First-principles data

At the r²SCAN+rVV10 level, C14H20CoN10O8 in #2 shows a distance to the next valence band of its spin of 0.04 eV and a distance to the valence top of the other spin of 0.85 eV. According to r²SCAN, Ru2ZnBa3O9 in #194 has a distance to the next valence band of its spin of 0.00 eV. According to r²SCAN+rVV10, CsPuCl6 in C2/m has a distance to the next valence band of its spin of 0.01 eV. At the r²SCAN+rVV10 level, FeCs3Se3 in #64 shows a distance to the next valence band of its spin of 0.00 eV. At the r²SCAN+rVV10 level, PuCaNa2Se4 in #10 shows a distance to the next valence band of its spin of 0.04 eV. At the r²SCAN+U level, Co5ZnBa6Si6O24 in #1 shows a distance to the next valence band of its spin of 0.00 eV and a distance to the valence top of the other spin of 0.03 eV. According to r²SCAN, SrEuO2H2I2 in #8 has a distance to the next valence band of its spin of 0.00 eV. According to r²SCAN, CuBa3Sb2O9 in #12 has a distance to the next valence band of its spin of 0.45 eV. At the r²SCAN level, stannite CoCu2GeSe4 shows a distance to the next valence band of its spin of 0.12 eV. According to r²SCAN+U, MoTmBa2O6 in #139 has a distance to the next valence band of its spin of 1.56 eV. According to r²SCAN+U, olivine-type lithium cobalt arsenate has a distance to the next valence band of its spin of 0.00 eV. According to r²SCAN, VAlY3S7 in #173 has a distance to the next valence band of its spin of 0.26 eV. According to r²SCAN+U+rVV10, C6H10CoN2O8 in #15 has a distance to the next valence band of its spin of 0.22 eV. According to r²SCAN, Rb2SrOs2O7 in I4/mmm has a distance to the next valence band of its spin of 0.00 eV. At the r²SCAN+U+rVV10 level, TlMnCl3 in Pnma shows a distance to the next valence band of its spin of 0.02 eV. According to r²SCAN, TiCrAgS4 in #24 has a distance to the next valence band of its spin of 0.08 eV.